Calculated properties

## third intermediate in the aqueous cleavage of the Ge-O bond of Ge(OH)3-OSiH3 (a cluster model of SiGe's oxide) by water, 6 further explicit waters, in pure water, associative path; at this point: adduct
ωB97M-V/SMD//B3LYP-D4 results
Wiberg bond index of the Ge–O bond to the leaving group: 0.35
IAO net charge q(Ge) of the central atom: 1.74 e
intrinsic atomic orbital (IAO) charge of the departing oxygen: -0.85 e